Simulation summary

Y5SiSe5 (C2/m), (010) surface, 8.5 Å film; HISS; density of states within about 0.2 eV of the Fermi energy: 0.301 states/eV per atom